Computed values

When Ir7Ru (Fm-3m, no. 225) is calculated with DFT-r2SCAN (remark: doubtful), the density of states within about 0.2 eV of the Fermi level is 0.920 states/eV per atom.

When Sn2Co2LaB (P4/mmm, no. 123) is calculated with DFT-PBEsol (remark: doubtful: it relaxed to a cell whose proportions differ from the given one's by over 8%), the density of states within about 0.2 eV of the Fermi level is 0.783 states/eV per atom, the spin polarisation near the Fermi level is -53.71 %, the shear modulus (Hill average) is 62.54 GPa, the Young's modulus (Hill average) is 160.4 GPa, the elastic constant C11 is 242.0 GPa and the elastic constant C12 is 75.43 GPa.

We ran BEEF-vdW on RuNi2Mo (P4/mmm, no. 123) and found that its density of states within about 0.2 eV of the Fermi level is 1.667 states/eV per atom and its mean Fermi velocity is 2.467 10⁵ m/s.

We ran HSE03 on Cu2YP2 (P-3m1, no. 164) and found that its density of states within about 0.2 eV of the Fermi level is 0.414 states/eV per atom.

We ran DFT-PBEsol on W4NbZr (F-43m, no. 216) and found that its density of states within about 0.2 eV of the Fermi level is 0.496 states/eV per atom, its shear modulus (Hill average) is 94.67 GPa, its Young's modulus (Hill average) is 251.5 GPa, its elastic constant C11 is 350.9 GPa, its elastic constant C12 is 191.2 GPa and its elastic constant C44 is 106.1 GPa.

We ran WC on GaSH (P-6m2, no. 187) and found that its density of states within about 0.2 eV of the Fermi level is 0.307 states/eV per atom and its mean Fermi velocity is 7.123 10⁵ m/s.

We ran r2SCAN+rVV10 on PtNi4Ti (F-43m, no. 216) and found that its density of states within about 0.2 eV of the Fermi level is 0.925 states/eV per atom.

When In2Se (P-3m1, no. 164) (-1% biaxial strain in the (11-20) plane) is calculated with DFT-r2SCAN, the density of states within about 0.2 eV of the Fermi level is 0.290 states/eV per atom, the mean Fermi velocity is 8.474 10⁵ m/s, the energy relative to the unstrained cell is 1.127 meV/atom and the mean in-plane stress, positive in tension is -0.672 GPa.

We ran r2SCAN+rVV10+SOC on CdI2-type TiTe2 (+4.5% shear strain between [1-100] and [0001]) and found that its density of states within about 0.2 eV of the Fermi level is 0.443 states/eV per atom, its mean Fermi velocity is 3.828 10⁵ m/s, its energy relative to the unstrained cell is 2.432 meV/atom and its shear stress is 0.595 GPa.

When Zn2Zr3Y2 (R3m, no. 160) is calculated with DFT-PBEsol (remark: doubtful: the average over energy may be far from the value at the Fermi level itself, and can even change the other way), the density of states within about 0.2 eV of the Fermi level is 0.579 states/eV per atom.

When PtRhHf (Imm2, no. 44) (on the lattice of TaRhPt) is calculated with DFT-HSE06 (remark: doubtful: it relaxed to a cell whose proportions differ from the given one's by over 8%), the density of states within about 0.2 eV of the Fermi level is 0.566 states/eV per atom and the mean Fermi velocity is 4.364 10⁵ m/s.

We ran DFT-PBEsol on MoNi2Cu (P4/mmm) (on the lattice of MoPt2Cu) and found that its density of states within about 0.2 eV of the Fermi level is 0.800 states/eV per atom, its Drude plasma energy (mean over directions) is 4.865 eV, its Drude plasma energy (in the basal plane) is 5.006 eV, its Drude plasma energy (along c) is 4.568 eV, its resistivity times mean free path, ρλ (mean over directions) is 9.948 10⁻¹⁶ Ω m² and its resistivity times mean free path, ρλ (in the basal plane) is 9.473 10⁻¹⁶ Ω m².

When MgTiIrRh (F-43m) is calculated with TPSS, the density of states within about 0.2 eV of the Fermi level is 0.125 states/eV per atom.

We ran DFT-HSE06 on ZnAgAu2Y2Mg2 (P-4m2, no. 115) (on the lattice of Mg2Sc2Au2AgZn) and found that its density of states within about 0.2 eV of the Fermi level is 0.457 states/eV per atom.

When YGeS (P4/nmm, no. 129) is calculated with LDA (VWN), the density of states within about 0.2 eV of the Fermi level is 0.329 states/eV per atom.

We ran vdW-DF3-opt1 on InAg5 (P-62m, no. 189) and found that its density of states within about 0.2 eV of the Fermi level is 0.280 states/eV per atom.

When Nb2Ti2N3 (I4/mmm, no. 139) is calculated with DFT-r2SCAN, the density of states within about 0.2 eV of the Fermi level is 0.457 states/eV per atom.

When Al3In2N4Sb (Cm, no. 8) is calculated with DFT-r2SCAN, the density of states within about 0.2 eV of the Fermi level is 0.152 states/eV per atom.

When AlCo2Si (Fm-3m, no. 225) (+1.6% biaxial strain in the (110) plane, other dimensions held) is calculated with DFT (LDA), the density of states within about 0.2 eV of the Fermi level is 0.580 states/eV per atom, the mean Fermi velocity is 3.492 10⁵ m/s, the spin polarisation near the Fermi level is 3.52 %, the largest spin moment on one atom is 0.484 μB, the energy relative to the unstrained cell is 8.594 meV/atom and the mean in-plane stress, positive in tension is 8.000 GPa.

When AlMo2Sb3 (P-4m2, no. 115) is calculated with DFT-r2SCAN, the density of states within about 0.2 eV of the Fermi level is 0.352 states/eV per atom, the spin polarisation near the Fermi level is 45.14 %, the largest spin moment on one atom is 0.780 μB, the Drude plasma energy (mean over directions) is 2.474 eV, the Drude plasma energy (in the basal plane) is 2.642 eV and the Drude plasma energy (along c) is 2.099 eV.

When Ni2AgMo (I4/mmm, no. 139) is calculated with DFT-HSE06, the density of states within about 0.2 eV of the Fermi level is 0.610 states/eV per atom and the mean Fermi velocity is 3.751 10⁵ m/s.

When A15 Nb3Si (Pm-3n) (-0.5% uniaxial strain along [110]) is calculated with DFT-PBEsol, the density of states within about 0.2 eV of the Fermi level is 1.307 states/eV per atom, the energy relative to the unstrained cell is 0.247 meV/atom and the uniaxial stress, positive in tension is -1.054 GPa.

When Ti3Ir2NiAl3 (P-62m) (+4.5% biaxial strain in the (0001) plane) is calculated with DFT-r2SCAN, the density of states within about 0.2 eV of the Fermi level is 0.463 states/eV per atom, the energy relative to the unstrained cell is 59.03 meV/atom and the mean in-plane stress, positive in tension is 13.42 GPa.

We ran DFT (LDA) on Co3YB2 (P6/mmm, no. 191) (on the lattice of ScCo3B2) and found that its density of states within about 0.2 eV of the Fermi level is 0.510 states/eV per atom and its largest spin moment on one atom is 0.000 μB.

When CuNiLa2C (P4/mmm, no. 123) (on the lattice of La2NiZnC) is calculated with DFT (LDA), the density of states within about 0.2 eV of the Fermi level is 0.794 states/eV per atom and the largest spin moment on one atom is 0.000 μB.

When CuNiIrBa (R3m, no. 160) is calculated with r2SCAN+rVV10, the density of states within about 0.2 eV of the Fermi level is 0.513 states/eV per atom and the mean Fermi velocity is 3.137 10⁵ m/s.

When body-centered cubic Pb is calculated with DFT-HSE06, the density of states within about 0.2 eV of the Fermi level is 0.524 states/eV per atom and the mean Fermi velocity is 14.96 10⁵ m/s.

We ran DFT (LDA) on W2CSi (Imm2, no. 44) and found that its density of states within about 0.2 eV of the Fermi level is 0.293 states/eV per atom and its mean Fermi velocity is 4.541 10⁵ m/s.

We ran r2SCAN+SOC on Ti4IrZn3 (P4/mmm) and found that its density of states within about 0.2 eV of the Fermi level is 0.723 states/eV per atom.

When GaNiO3 (P63/mmc, no. 194) is calculated with DFT (LDA), the density of states within about 0.2 eV of the Fermi level is 0.288 states/eV per atom, the spin polarisation near the Fermi level is 80.04 % and the largest spin moment on one atom is 0.720 μB.

When Co4IrTa (F-43m, no. 216) is calculated with PBEsol+SOC, the density of states within about 0.2 eV of the Fermi level is 1.565 states/eV per atom, the largest spin moment on one atom is 1.353 μB and the largest orbital moment on one atom, in size is 0.094 μB.

When AlPtMo6 (Pm-3, no. 200) is calculated with HSE03, the density of states within about 0.2 eV of the Fermi level is 0.396 states/eV per atom.